First-principles data

[transition-state theory on r2SCAN+rVV10] bare Ru(0001), RuO4 adsorbed on a full inhibitor layer of benzenethiol (bound by PhSH → C6H5S* + ½ H2; 1.9 per nm²), less one molecule per cell,, 1.57 nm² cell (remark: not checked against measurements; with estimated vibrations): Arrhenius desorption activation energy of the intact molecule at 250 °C = 4.59 eV, log10 of the prefactor of molecular desorption in s⁻¹ at 250 °C = 17.7, log10(k_des/s⁻¹) for molecular desorption at 150 °C = -37.0, log10(k_des/s⁻¹) for molecular desorption at 250 °C = -26.5, log10(k_des/s⁻¹) for molecular desorption at 350 °C = -19.4
[transition-state theory on r2SCAN+rVV10] amorphous SiO2 surface bearing 4.1 OH groups per nm², Mo(CO)6 adsorbed on a full inhibitor layer of (dimethylamino)dimethyl(octyl)silane (bound by SiMe2(nOct)(NMe2) + H* → SiC10H23* + C2H7N; 2.8 per nm²), 1.45 nm² cell (remark: not checked against measurements; one patch of a glass that a learned potential made; the slab has a lower form; with estimated vibrations): Arrhenius desorption activation energy of the intact molecule at 250 °C = 0.65 eV, log10 of the prefactor of molecular desorption in s⁻¹ at 250 °C = 16.4, log10(k_des/s⁻¹) for molecular desorption at 150 °C = 8.7, log10(k_des/s⁻¹) for molecular desorption at 250 °C = 10.2, log10(k_des/s⁻¹) for molecular desorption at 350 °C = 11.2
[transition-state theory on r2SCAN+rVV10] amorphous HfO2 surface bearing 6.7 OH groups per nm², acetone adsorbed, 1.19 nm² cell (remark: not checked against measurements; one patch of a glass that a learned potential made): Arrhenius desorption activation energy of the intact molecule at 250 °C = 0.95 eV, log10 of the prefactor of molecular desorption in s⁻¹ at 250 °C = 17.2, log10(k_des/s⁻¹) for molecular desorption at 150 °C = 5.8, log10(k_des/s⁻¹) for molecular desorption at 250 °C = 8.0, log10(k_des/s⁻¹) for molecular desorption at 350 °C = 9.5, log10(k_des/s⁻¹) for molecular desorption at 450 °C = 10.5
[transition-state theory on optB88-vdW//r2SCAN+rVV10] bare TiN(100) slab, Mo(CO)6 adsorbed on a full inhibitor layer of butanoic acid (bound by nPrCOOH → C4H7O2* + ½ H2; 5.6 per nm²), 1.78 nm² cell (remark: not checked against measurements; with estimated vibrations): Arrhenius desorption activation energy of the intact molecule at 250 °C = 0.50 eV, log10(k_des/s⁻¹) for molecular desorption at 150 °C = 10.4, log10(k_des/s⁻¹) for molecular desorption at 250 °C = 11.6, log10(k_des/s⁻¹) for molecular desorption at 350 °C = 12.4
[transition-state theory on optB88-vdW//r2SCAN+rVV10] W (110), bare, TaCl5 adsorbed on a full inhibitor layer of butanethiol (bound by BuSH → C4H9S* + ½ H2; 6.1 per nm²), 1.48 nm² cell (remark: not checked against measurements; with estimated vibrations): Arrhenius desorption activation energy of the intact molecule at 400 °C = 0.65 eV, log10(k_des/s⁻¹) for molecular desorption at 250 °C = 10.4, log10(k_des/s⁻¹) for molecular desorption at 400 °C = 11.8, log10(k_des/s⁻¹) for molecular desorption at 550 °C = 12.7
[transition-state theory on optB88-vdW//r2SCAN+rVV10] a-MoO3 surface (4.1 OH nm⁻²) representing the native oxide of molybdenum, bis(ethylcyclopentadienyl)ruthenium adsorbed on a full inhibitor layer of pyridine (bound by pyridine → C5H4N* + H*; 2.0 per nm²), less one molecule per cell,, 1.46 nm² cell (remark: not checked against measurements; one patch of a glass that a learned potential made; with estimated vibrations): Arrhenius desorption activation energy of the intact molecule at 250 °C = 1.07 eV, log10(k_des/s⁻¹) for molecular desorption at 150 °C = 5.5, log10(k_des/s⁻¹) for molecular desorption at 250 °C = 8.0, log10(k_des/s⁻¹) for molecular desorption at 350 °C = 9.6
[transition-state theory on optB88-vdW//r2SCAN+rVV10] Cu (111), bare, RuO4 adsorbed on a full inhibitor layer of isopropanol (bound by iPrOH → C3H7O* + ½ H2; 3.4 per nm²), less one molecule per cell,, 1.48 nm² cell (remark: not checked against measurements; the inhibitors move aside, over an unknown barrier; with estimated vibrations): Arrhenius desorption activation energy of the intact molecule at 250 °C = 2.85 eV, log10(k_des/s⁻¹) for molecular desorption at 150 °C = -17.0, log10(k_des/s⁻¹) for molecular desorption at 250 °C = -10.4, log10(k_des/s⁻¹) for molecular desorption at 350 °C = -6.1
[transition-state theory on HSE06-D3(BJ)//r2SCAN+rVV10] β-Si3N4(0001) surface terminated with 6.0 Si-H and 6.0 NH groups per nm², MoCl5 adsorbed, 1.50 nm² cell (remark: not checked against measurements; includes a rearrangement of the surface; the adsorbed molecule has a nearly broken bond): Arrhenius desorption activation energy of the intact molecule at 250 °C = 1.63 eV, log10(k_des/s⁻¹) for molecular desorption at 150 °C = -1.9, log10(k_des/s⁻¹) for molecular desorption at 250 °C = 1.8, log10(k_des/s⁻¹) for molecular desorption at 350 °C = 4.4, log10(k_des/s⁻¹) for molecular desorption at 450 °C = 6.2
[transition-state theory on optB88-vdW//r2SCAN+rVV10] Mo (110), bare, bis(acetylacetonato)dicarbonylruthenium adsorbed, 1.54 nm² cell (remark: not checked against measurements; the adsorbed molecule has a nearly broken bond): Arrhenius desorption activation energy of the intact molecule at 250 °C = 4.84 eV, log10(k_des/s⁻¹) for molecular desorption at 150 °C = -36.1, log10(k_des/s⁻¹) for molecular desorption at 250 °C = -25.1, log10(k_des/s⁻¹) for molecular desorption at 350 °C = -17.6, log10(k_des/s⁻¹) for molecular desorption at 450 °C = -12.3